Relaxed structures from a DFT study of Hf on Ga's site next to N on O's site in Ga2O3 (C2/m)

They can include metastable forms and reference structures, such as a clean host or a free molecule. Learned potentials proposed many of the starting structures, and made any amorphous part.

A periodic cell (Ga67HfNO101), relaxed in DD-r2SCAN (26.5% exact exchange):
170
Lattice="-3.3153 -4.5262 -11.2031 -1.3831 -12.0698 5.6015 -10.7797 6.0349 -5.6015" pbc="T T T"
Ga -13.394 1.506 -15.157
O -12.937 -4.532 -13.4
O -12.938 -1.515 -13.397
O -12.952 1.506 -13.392
Ga -10.092 -3.02 -12.86
Ga -10.097 -0.01 -12.848
O -9.101 -4.522 -12.555
O -9.106 -1.515 -12.568
Ga -13.288 -6.035 -12.244
Ga -13.289 -3.023 -12.249
Ga -13.287 -0.007 -12.243
O -11.41 -6.032 -11.568
O -5.331 -4.521 -11.558
O -11.417 -3.022 -11.566
O -11.428 -0.002 -11.562
O -13.458 -7.549 -10.854
O -7.363 -6.03 -10.876
O -13.454 -4.534 -10.855
O -7.371 -3.017 -10.862
O -13.469 -1.509 -10.85
Ga -11.587 -10.566 -10.161
Ga -11.597 -7.56 -10.177
Ga -5.499 -6.035 -10.163
Ga -11.589 -4.526 -10.179
Ga -5.494 -3.018 -10.169
Ga -11.605 -1.495 -10.176
Ga -11.603 1.513 -10.16
O -9.708 -7.566 -9.869
O -9.713 -1.482 -9.864
O -3.606 -6.034 -9.837
O -9.688 -4.519 -9.814
O -9.71 1.515 -9.833
Ga -8.722 -6.063 -9.651
Ga -8.72 -2.979 -9.617
Ga -8.714 0.017 -9.56
Ga -8.702 -9.054 -9.53
O -11.936 -12.072 -9.006
O -11.944 -9.063 -9.016
O -5.831 -7.543 -9.018
O -11.945 -6.041 -9.041
O -5.837 -4.521 -9.009
O -11.949 -3.008 -9.039
O -5.837 -1.514 -9.015
O -11.945 0.004 -9.011
O -11.956 3.016 -9.008
O -8.2 -6.116 -7.91
O -8.256 -2.91 -7.855
O -8.251 -12.072 -7.786
O -8.278 -9.056 -7.764
O -8.262 0.036 -7.798
Ga -11.48 -9.069 -7.255
Ga -5.391 -7.559 -7.25
Ga -11.557 -6.073 -7.272
Ga -5.3 -4.512 -7.267
Ga -11.552 -2.979 -7.275
Ga -5.392 -1.504 -7.253
Ga -11.485 0.013 -7.251
Ga -11.48 3.023 -7.253
Ga -5.392 -13.577 -7.247
Ga -5.391 -10.565 -7.246
O -4.402 -12.072 -6.97
O -10.497 -10.574 -6.958
O -4.392 -9.065 -6.98
O -10.518 -7.547 -6.998
O -4.392 -6.052 -6.974
O -10.602 -4.522 -7.018
O -4.365 -2.985 -6.98
O -10.507 -1.507 -6.975
O -10.496 1.516 -6.965
O -10.495 4.526 -6.956
Hf -8.593 -4.588 -6.673
Ga -8.59 -13.578 -6.644
Ga -8.599 -10.573 -6.626
Ga -2.487 -3.01 -6.642
Ga -8.605 -1.445 -6.64
Ga -8.6 1.535 -6.637
Ga -8.614 -7.577 -6.549
O -6.717 -13.582 -5.957
O -6.714 -10.587 -5.955
O -12.805 -9.063 -5.957
O -6.685 -7.622 -5.955
O -6.621 -4.428 -5.987
O -6.723 -1.488 -5.967
O -6.721 1.514 -5.959
O -12.818 -6.036 -5.941
O -8.763 -12.085 -5.239
O -8.766 -9.112 -5.218
N -8.726 -6.094 -5.234
O -2.691 -4.533 -5.245
O -8.765 -2.966 -5.225
O -2.671 -1.503 -5.247
O -8.766 0.013 -5.248
O -8.763 3.019 -5.241
Ga -6.878 -12.079 -4.563
Ga -6.867 -9.078 -4.561
Ga -6.851 -2.996 -4.551
Ga -6.88 0.012 -4.572
Ga -6.892 3.022 -4.558
Ga -12.977 -7.542 -4.547
Ga -6.94 -6.086 -4.487
O -4.982 -15.09 -4.234
O -4.978 -12.079 -4.233
O -4.972 -9.076 -4.231
O -11.107 -7.553 -4.214
O -5.021 -6.045 -4.241
O -11.085 -4.523 -4.233
O -4.969 -3.001 -4.236
O -11.083 -1.503 -4.239
O -4.985 0.007 -4.238
O -11.075 1.508 -4.242
Ga -4.022 -7.547 -3.955
Ga -10.069 -6.05 -3.969
Ga -4.027 -4.537 -3.96
Ga -3.989 -1.496 -3.955
Ga -10.092 0.001 -3.953
Ga -10.091 3.016 -3.951
Ga -3.994 -13.584 -3.948
Ga -3.987 -10.575 -3.946
Ga -10.104 -9.047 -3.945
Ga -10.108 -3.014 -3.939
O -7.216 -10.582 -3.407
O -7.186 -7.609 -3.363
O -7.187 -4.499 -3.401
O -7.215 -1.492 -3.418
O -7.23 1.509 -3.416
O -3.517 -13.567 -2.191
O -3.53 -10.564 -2.182
O -9.638 -9.041 -2.185
O -3.56 -7.546 -2.189
O -9.654 -6.034 -2.183
O -3.568 -4.534 -2.194
O -9.627 -3.015 -2.189
O -3.537 -1.503 -2.197
O -3.547 1.514 -2.195
Ga -6.772 -1.502 -1.658
Ga -6.776 -10.566 -1.647
Ga -6.759 -7.558 -1.608
Ga -6.764 -4.517 -1.634
O -5.785 -12.07 -1.361
O -11.872 -4.522 -1.36
O -5.781 -3.003 -1.361
O -5.782 -9.071 -1.332
O -5.792 -6.034 -1.348
Ga -3.884 -3.019 -1.053
Ga -3.88 0.003 -1.056
Ga -3.9 -12.069 -1.029
Ga -3.9 -9.054 -1.03
Ga -9.98 -7.534 -1.04
Ga -3.9 -6.035 -1.033
Ga -9.976 -4.53 -1.046
O -2.03 -6.029 -0.356
O -8.105 -4.53 -0.362
O -2.025 -3.019 -0.361
O -2.042 -9.035 -0.347
O -8.104 -7.546 -0.343
O -4.06 -10.557 0.364
O -4.07 -7.536 0.365
O -10.141 -6.039 0.359
O -4.067 -4.52 0.368
Ga -2.201 -7.536 1.048
Ga -2.193 -4.524 1.04
Ga -2.193 -10.56 1.055
O -6.38 -9.046 1.374
O -6.379 -6.032 1.376
Ga -5.39 -10.552 1.647
Ga -5.394 -7.539 1.658
O -2.549 -12.065 2.201
O -2.54 -9.046 2.197
O -2.54 -6.03 2.196
Ga -2.071 -12.067 3.955

A periodic cell (Ga67HfNO101, charge +2), relaxed in r2SCAN:
170
Lattice="-3.3555 -4.5596 -11.2827 -1.3864 -12.1589 5.6413 -10.8701 6.0794 -5.6413" pbc="T T T"
Ga -13.533 1.514 -15.266
O -13.025 -4.581 -13.477
O -13.057 -1.522 -13.493
O -13.049 1.524 -13.5
Ga -10.184 -3.05 -12.951
Ga -10.175 -0.02 -12.954
O -9.188 -4.569 -12.663
O -9.181 -1.537 -12.666
Ga -13.397 -6.088 -12.309
Ga -13.365 -3.052 -12.331
Ga -13.378 0.004 -12.335
O -11.501 -6.103 -11.593
O -5.389 -4.571 -11.648
O -11.511 -3.043 -11.636
O -11.51 0.006 -11.647
O -7.437 -6.089 -10.95
O -13.567 -7.608 -10.894
O -13.548 -4.588 -10.903
O -7.444 -3.055 -10.933
O -13.56 -1.521 -10.931
Ga -11.694 -10.642 -10.22
Ga -11.696 -7.6 -10.202
Ga -5.55 -6.087 -10.239
Ga -11.689 -4.559 -10.206
Ga -5.56 -3.051 -10.235
Ga -11.684 -1.52 -10.236
Ga -11.698 1.518 -10.237
O -9.767 1.523 -9.954
O -3.643 -6.089 -9.922
O -9.785 -4.529 -9.922
O -9.779 -1.514 -9.915
Ga -8.795 -9.17 -9.718
O -9.773 -7.606 -9.721
Ga -8.798 -6.039 -9.718
Ga -8.776 -3.021 -9.628
Ga -8.786 -0.006 -9.627
O -12.052 -12.16 -9.082
O -5.924 -7.606 -9.056
O -5.917 -4.576 -9.083
O -12.041 -3.035 -9.068
O -5.923 -1.532 -9.08
O -12.031 0.011 -9.08
O -11.927 3.082 -9.091
O -11.985 -9.106 -9.016
O -11.985 -6.1 -9.006
O -8.305 -12.211 -7.862
O -8.335 -9.231 -7.921
O -8.337 -5.971 -7.919
O -8.311 -2.991 -7.853
O -8.318 0.029 -7.858
Ga -5.44 -13.68 -7.297
Ga -5.42 -10.658 -7.307
Ga -5.297 -7.61 -7.328
Ga -5.449 -4.562 -7.311
Ga -11.574 -3.023 -7.296
Ga -5.474 -1.519 -7.304
Ga -11.573 0.008 -7.303
Ga -11.557 3.052 -7.29
Ga -11.619 -9.156 -7.227
Ga -11.623 -6.047 -7.22
O -10.555 4.569 -7.05
O -4.431 -12.173 -7.008
O -10.564 -10.655 -7.014
O -4.399 -9.157 -7.009
O -4.414 -6.054 -7.017
O -10.573 -4.546 -7
O -4.478 -3.038 -7.015
O -10.578 -1.507 -7.014
O -10.578 1.527 -7.023
Hf -8.55 -7.602 -6.789
Ga -8.659 -13.723 -6.696
Ga -8.65 -10.747 -6.688
Ga -8.664 -4.456 -6.681
Ga -2.587 -3.053 -6.71
Ga -8.676 -1.476 -6.688
Ga -8.68 1.537 -6.699
N -10.705 -7.599 -6.419
O -6.777 -13.691 -5.997
O -6.765 -10.651 -6.011
O -12.988 -9.136 -5.983
O -6.665 -7.606 -6.014
O -12.992 -6.057 -5.977
O -6.782 -4.559 -6.003
O -6.797 -1.509 -5.99
O -6.806 1.545 -6.016
O -8.827 -12.175 -5.284
O -8.748 -9.163 -5.276
O -8.754 -6.042 -5.267
O -2.71 -4.556 -5.279
O -8.84 -3.027 -5.271
O -2.783 -1.517 -5.282
O -8.846 0.012 -5.284
O -8.839 3.051 -5.312
O -11.004 -7.596 -4.91
Ga -6.936 -12.182 -4.588
Ga -13.224 -7.595 -4.642
Ga -6.96 -3.022 -4.584
Ga -6.977 0.01 -4.586
Ga -6.953 3.041 -4.602
Ga -6.876 -9.162 -4.548
Ga -6.885 -6.04 -4.538
O -5.041 -15.208 -4.266
O -5.034 -12.163 -4.262
O -4.997 -9.129 -4.268
O -5.007 -6.083 -4.261
O -11.157 -4.551 -4.295
O -11.167 -1.51 -4.257
O -5.076 0.012 -4.267
O -11.159 1.523 -4.255
O -5.065 -3.053 -4.25
Ga -4.055 -13.688 -3.969
Ga -4.023 -10.657 -3.973
Ga -10.102 -9.183 -4.033
Ga -4.008 -7.604 -3.978
Ga -10.104 -6.002 -4.019
Ga -4.036 -4.553 -3.982
Ga -10.179 -3.019 -3.96
Ga -4.115 -1.515 -3.976
Ga -10.168 0.003 -3.962
Ga -10.153 3.037 -3.986
O -7.267 -7.601 -3.453
O -7.294 -10.655 -3.429
O -7.302 -4.544 -3.411
O -7.31 -1.518 -3.421
O -7.323 1.53 -3.437
O -9.754 -9.072 -2.268
O -9.744 -6.102 -2.251
O -3.594 -13.678 -2.194
O -3.575 -10.64 -2.199
O -3.557 -7.601 -2.205
O -3.55 -4.551 -2.216
O -9.69 -3.051 -2.191
O -3.565 -1.527 -2.228
O -3.554 1.494 -2.222
Ga -6.838 -10.632 -1.651
Ga -6.819 -7.592 -1.663
Ga -6.841 -1.521 -1.652
Ga -6.825 -4.55 -1.641
O -5.867 -12.16 -1.372
O -5.835 -9.115 -1.385
O -5.824 -6.07 -1.386
O -11.956 -4.557 -1.374
O -5.842 -3.034 -1.304
Ga -3.979 -12.145 -1.06
Ga -3.908 -6.082 -1.066
Ga -3.91 -3.041 -1.069
Ga -3.917 -0.011 -1.067
Ga -3.926 -9.116 -1.045
Ga -10.05 -7.591 -1.04
Ga -10.059 -4.555 -1.032
O -2.039 -9.122 -0.352
O -8.176 -7.592 -0.382
O -2.034 -6.074 -0.356
O -2.029 -3.037 -0.355
O -8.161 -4.564 -0.331
O -4.08 -4.557 0.334
O -4.114 -10.632 0.37
O -4.088 -7.597 0.354
O -10.215 -6.065 0.354
Ga -2.206 -7.598 1.05
Ga -2.192 -4.566 1.047
Ga -2.225 -10.627 1.051
O -6.433 -6.117 1.348
O -6.44 -9.124 1.366
Ga -5.424 -7.626 1.649
Ga -5.454 -10.641 1.659
O -2.446 -12.192 2.192
O -2.547 -9.122 2.211
O -2.554 -6.077 2.209
Ga -2.076 -12.155 3.992

A periodic cell (Ga67HfNO101, charge +1, net moment 1 μB), relaxed in r2SCAN:
170
Lattice="-3.3555 -4.5596 -11.2827 -1.3864 -12.1589 5.6413 -10.8701 6.0794 -5.6413" pbc="T T T"
Ga -13.524 1.517 -15.259
O -13.036 -4.571 -13.49
O -13.066 -1.519 -13.489
O -13.042 1.529 -13.49
Ga -10.183 -0.026 -12.951
Ga -10.182 -3.055 -12.948
O -9.187 -4.572 -12.657
O -9.186 -1.539 -12.658
Ga -13.409 -6.083 -12.329
Ga -13.385 -3.049 -12.335
Ga -13.385 0.009 -12.33
O -11.512 -6.094 -11.629
O -5.392 -4.567 -11.638
O -11.517 -3.04 -11.644
O -11.515 -0.004 -11.642
O -13.584 -7.603 -10.924
O -7.441 -6.086 -10.941
O -13.572 -4.565 -10.931
O -7.447 -3.05 -10.924
O -13.573 -1.518 -10.931
Ga -11.706 -10.657 -10.245
Ga -11.713 -7.6 -10.23
Ga -5.552 -6.082 -10.232
Ga -11.7 -4.544 -10.242
Ga -5.556 -3.048 -10.233
Ga -11.69 -1.511 -10.236
Ga -11.694 1.526 -10.229
O -3.645 -6.084 -9.908
O -9.794 -4.529 -9.922
O -9.781 -1.508 -9.909
O -9.776 1.526 -9.922
O -9.788 -7.601 -9.768
Ga -8.804 -9.163 -9.705
Ga -8.804 -6.038 -9.707
Ga -8.783 -3.019 -9.623
Ga -8.79 0.008 -9.617
O -12.054 -12.172 -9.08
O -12.065 -9.141 -9.096
O -5.922 -7.601 -9.052
O -12.066 -6.06 -9.093
O -5.91 -4.566 -9.077
O -12.051 -3.026 -9.079
O -5.916 -1.528 -9.076
O -12.043 0.01 -9.077
O -12.024 3.052 -9.071
O -8.314 -12.198 -7.851
O -8.295 -9.228 -7.923
O -8.297 -5.97 -7.923
O -8.316 -3 -7.849
O -8.311 0.02 -7.849
Ga -5.444 -13.681 -7.303
Ga -5.443 -10.651 -7.305
Ga -11.654 -9.171 -7.313
Ga -5.319 -7.601 -7.314
Ga -11.656 -6.028 -7.31
Ga -5.449 -4.554 -7.305
Ga -11.581 -3.014 -7.306
Ga -5.455 -1.518 -7.303
Ga -11.576 0.014 -7.304
Ga -11.571 3.046 -7.296
O -4.449 -12.164 -7.015
O -10.582 -10.658 -7.031
O -4.419 -9.15 -7.015
N -10.682 -7.599 -6.986
O -4.42 -6.05 -7.015
O -10.588 -4.539 -7.03
O -4.461 -3.036 -7.01
O -10.58 -1.502 -7.017
O -10.577 1.528 -7.016
O -10.57 4.564 -7.038
Hf -8.585 -7.599 -6.787
Ga -8.664 -13.713 -6.688
Ga -8.68 -10.726 -6.675
Ga -8.688 -4.472 -6.674
Ga -2.559 -3.04 -6.683
Ga -8.674 -1.484 -6.687
Ga -8.67 1.533 -6.69
O -6.779 -13.686 -5.995
O -6.785 -10.64 -6.002
O -12.945 -9.143 -5.98
O -6.663 -7.6 -5.986
O -12.949 -6.049 -5.979
O -6.79 -4.561 -6.001
O -6.786 -1.516 -5.995
O -6.785 1.525 -5.997
O -8.834 -12.171 -5.279
O -8.808 -9.141 -5.267
O -8.811 -6.056 -5.267
O -2.709 -4.561 -5.282
O -8.841 -3.027 -5.278
O -2.719 -1.518 -5.279
O -8.838 0.006 -5.284
O -8.835 3.041 -5.293
Ga -6.937 -12.176 -4.587
Ga -13.093 -7.595 -4.595
Ga -6.945 -3.025 -4.594
Ga -6.953 0.004 -4.59
Ga -6.95 3.033 -4.595
Ga -6.904 -9.153 -4.549
Ga -6.909 -6.049 -4.55
O -11.134 -7.593 -4.388
O -5.036 -15.204 -4.262
O -5.031 -12.163 -4.263
O -5.012 -9.131 -4.258
O -5.018 -6.077 -4.255
O -11.166 -4.553 -4.278
O -5.042 -3.043 -4.255
O -11.167 -1.514 -4.265
O -5.047 -0.002 -4.262
O -11.163 1.523 -4.258
Ga -4.045 -13.685 -3.969
Ga -4.023 -10.653 -3.973
Ga -10.173 -9.122 -3.98
Ga -4.026 -7.603 -3.979
Ga -10.176 -6.063 -3.977
Ga -4.032 -4.554 -3.978
Ga -10.181 -3.032 -3.971
Ga -4.054 -1.519 -3.98
Ga -10.17 0.001 -3.974
Ga -10.159 3.039 -3.983
O -7.291 -10.656 -3.425
O -7.28 -7.599 -3.446
O -7.292 -4.541 -3.425
O -7.302 -1.521 -3.433
O -7.309 1.517 -3.433
O -3.573 -13.678 -2.196
O -3.569 -10.644 -2.198
O -9.704 -9.106 -2.217
O -3.569 -7.602 -2.205
O -9.702 -6.079 -2.214
O -3.564 -4.557 -2.208
O -9.699 -3.043 -2.203
O -3.568 -1.527 -2.213
O -3.564 1.503 -2.211
Ga -6.827 -7.595 -1.66
Ga -6.83 -4.552 -1.653
Ga -6.836 -1.525 -1.665
Ga -6.83 -10.639 -1.649
O -5.846 -12.161 -1.369
O -5.838 -9.116 -1.381
O -5.834 -6.073 -1.381
O -11.964 -4.559 -1.377
O -5.841 -3.037 -1.319
Ga -3.918 -6.084 -1.06
Ga -3.914 -3.042 -1.063
Ga -3.917 -0.009 -1.06
Ga -3.948 -12.156 -1.038
Ga -3.928 -9.12 -1.045
Ga -10.055 -7.595 -1.049
Ga -10.058 -4.558 -1.046
O -2.042 -9.11 -0.356
O -8.17 -7.599 -0.366
O -2.039 -6.072 -0.357
O -8.162 -4.555 -0.35
O -2.034 -3.038 -0.346
O -10.229 -6.085 0.347
O -4.088 -4.555 0.341
O -4.109 -10.626 0.363
O -4.096 -7.593 0.357
Ga -2.206 -7.597 1.046
Ga -2.218 -10.632 1.053
Ga -2.198 -4.562 1.05
O -6.432 -9.127 1.375
O -6.441 -6.111 1.358
Ga -5.439 -10.644 1.663
Ga -5.428 -7.62 1.659
O -2.541 -12.161 2.209
O -2.558 -9.116 2.208
O -2.555 -6.077 2.205
Ga -2.088 -12.156 3.984

A periodic cell (Ga67HfNO101), relaxed in r2SCAN:
170
Lattice="-3.3555 -4.5596 -11.2827 -1.3864 -12.1589 5.6413 -10.8701 6.0794 -5.6413" pbc="T T T"
Ga -13.516 1.517 -15.262
O -13.046 -4.565 -13.494
O -13.047 -1.526 -13.491
O -13.06 1.517 -13.487
Ga -10.186 -3.042 -12.953
Ga -10.191 -0.009 -12.942
O -9.192 -1.526 -12.659
O -9.188 -4.556 -12.646
Ga -13.407 -6.081 -12.333
Ga -13.409 -3.045 -12.336
Ga -13.406 -0.006 -12.331
O -11.512 -6.077 -11.648
O -5.386 -4.555 -11.638
O -11.519 -3.043 -11.646
O -11.53 -0.002 -11.641
O -7.434 -6.074 -10.957
O -13.576 -7.604 -10.934
O -13.573 -4.567 -10.934
O -7.442 -3.039 -10.941
O -13.588 -1.521 -10.928
Ga -11.691 -4.559 -10.251
Ga -11.689 -10.643 -10.233
Ga -11.7 -7.615 -10.248
Ga -5.553 -6.079 -10.235
Ga -5.548 -3.04 -10.24
Ga -11.708 -1.507 -10.246
Ga -11.705 1.523 -10.23
O -9.795 -7.621 -9.936
O -3.646 -6.078 -9.904
O -9.776 -4.552 -9.88
O -9.801 -1.493 -9.93
O -9.798 1.526 -9.901
Ga -8.802 -6.107 -9.721
Ga -8.798 -3.001 -9.683
Ga -8.781 -9.12 -9.594
Ga -8.793 0.017 -9.625
O -12.049 -12.161 -9.071
O -12.056 -9.129 -9.081
O -5.896 -7.598 -9.082
O -12.056 -6.085 -9.105
O -5.902 -4.555 -9.074
O -12.06 -3.031 -9.102
O -5.903 -1.526 -9.08
O -12.058 0.003 -9.075
O -12.068 3.038 -9.072
O -8.268 -6.157 -7.968
O -8.324 -2.937 -7.909
O -8.327 0.034 -7.852
O -8.315 -12.16 -7.841
O -8.344 -9.12 -7.816
Ga -5.442 -13.677 -7.301
Ga -5.443 -10.643 -7.299
Ga -11.578 -9.135 -7.309
Ga -5.443 -7.615 -7.304
Ga -11.654 -6.116 -7.325
Ga -5.353 -4.545 -7.32
Ga -11.649 -3.002 -7.327
Ga -5.442 -1.515 -7.307
Ga -11.583 0.012 -7.305
Ga -11.577 3.045 -7.307
O -10.686 -4.556 -7.066
O -4.445 -12.161 -7.021
O -10.587 -10.651 -7.009
O -4.436 -9.131 -7.031
O -10.608 -7.601 -7.049
O -4.436 -6.096 -7.025
O -4.408 -3.007 -7.031
O -10.597 -1.519 -7.026
O -10.585 1.526 -7.017
O -10.585 4.559 -7.007
Ga -8.665 -13.678 -6.692
Ga -8.674 -10.65 -6.674
Hf -8.668 -4.625 -6.73
Ga -2.516 -3.032 -6.69
Ga -8.681 -1.459 -6.687
Ga -8.675 1.544 -6.685
Ga -8.692 -7.63 -6.593
O -6.776 -13.682 -5.997
O -6.774 -10.663 -5.994
O -12.911 -9.129 -5.996
O -6.746 -7.673 -5.996
O -12.923 -6.08 -5.981
O -6.685 -4.465 -6.03
O -6.783 -1.501 -6.008
O -6.78 1.524 -5.999
O -8.838 -12.173 -5.279
O -8.841 -9.178 -5.256
N -8.801 -6.133 -5.275
O -2.72 -4.566 -5.284
O -8.84 -2.993 -5.267
O -2.699 -1.514 -5.286
O -8.841 0.013 -5.287
O -8.838 3.042 -5.281
Ga -6.936 -12.168 -4.594
Ga -6.926 -9.145 -4.591
Ga -13.081 -7.599 -4.578
Ga -6.912 -3.02 -4.585
Ga -6.939 0.012 -4.603
Ga -6.95 3.045 -4.59
Ga -7.002 -6.129 -4.524
O -5.026 -15.201 -4.262
O -5.022 -12.167 -4.261
O -5.017 -9.142 -4.259
O -5.066 -6.089 -4.269
O -11.176 -4.558 -4.26
O -5.014 -3.024 -4.266
O -11.173 -1.515 -4.267
O -5.03 0.006 -4.265
O -11.165 1.519 -4.27
O -11.196 -7.608 -4.242
Ga -4.029 -13.684 -3.974
Ga -4.023 -10.653 -3.971
Ga -10.188 -9.115 -3.969
Ga -4.059 -7.602 -3.98
Ga -10.148 -6.095 -3.998
Ga -4.064 -4.571 -3.986
Ga -10.189 -3.038 -3.967
Ga -4.026 -1.509 -3.982
Ga -10.175 0.001 -3.978
Ga -10.174 3.038 -3.976
O -7.285 -10.66 -3.431
O -7.257 -7.664 -3.389
O -7.257 -4.532 -3.427
O -7.284 -1.504 -3.443
O -7.299 1.52 -3.44
O -3.538 -13.668 -2.206
O -3.552 -10.642 -2.197
O -9.706 -9.109 -2.2
O -3.581 -7.601 -2.204
O -9.722 -6.079 -2.199
O -3.589 -4.567 -2.21
O -9.696 -3.038 -2.206
O -3.559 -1.515 -2.213
O -3.568 1.525 -2.211
Ga -6.83 -10.644 -1.661
Ga -6.818 -4.55 -1.65
Ga -6.826 -1.513 -1.672
Ga -6.814 -7.614 -1.624
O -5.832 -12.159 -1.372
O -5.839 -6.079 -1.36
O -11.965 -4.555 -1.372
O -5.827 -3.026 -1.373
O -5.829 -9.137 -1.344
Ga -10.054 -4.564 -1.056
Ga -3.916 -3.041 -1.062
Ga -3.911 0.003 -1.066
Ga -3.931 -12.158 -1.038
Ga -3.931 -9.121 -1.038
Ga -10.058 -7.59 -1.048
Ga -3.932 -6.079 -1.041
O -2.045 -6.074 -0.356
O -8.167 -4.564 -0.362
O -2.04 -3.041 -0.361
O -2.056 -9.103 -0.347
O -8.165 -7.601 -0.343
O -4.091 -10.635 0.364
O -4.101 -7.592 0.365
O -10.219 -6.083 0.359
O -4.098 -4.553 0.369
Ga -2.208 -4.557 1.048
Ga -2.207 -10.638 1.065
Ga -2.216 -7.592 1.057
O -6.427 -9.113 1.386
O -6.425 -6.076 1.388
Ga -5.429 -10.63 1.661
Ga -5.433 -7.594 1.672
O -2.575 -12.155 2.216
O -2.566 -9.112 2.212
O -2.565 -6.074 2.212
Ga -2.081 -12.156 3.98
